r²SCAN predicts that substitutional Au on the Si site at a perfect 60° dislocation in Si (Fd-3m, No. 227) (Burgers vector 1/2⟨110⟩, line along ⟨110⟩, glide plane (111), core structure: glide set, with a 5/7 ring and its core atoms paired along the line, one defect per 15.4 Å of line) (remark: this method missed its lab check) has a binding energy to the dislocation (positive = attractive) at a Fermi level 0.21 eV above the VBM of 1.71 eV and a binding energy to the dislocation (positive = attractive) at a Fermi level 0.34 eV above the VBM of 1.59 eV.
HSE06 on r²SCAN geometries predicts that substitutional Nb on the Si site at the C-core 90° Shockley partial in SiC (F-43m, No. 216) (Burgers vector 1/6⟨112⟩, line along ⟨110⟩, glide plane (111), core structure: glide set, with the double-period reconstruction, one defect per 12.3 Å of line) (remark: the same calculation in r2SCAN missed its lab check in Si) has a binding energy to the dislocation (positive = attractive) at a Fermi level 0.55 eV above the VBM of 0.97 eV and a binding energy to the dislocation (positive = attractive) at a Fermi level 2.23 eV above the VBM of 2.50 eV.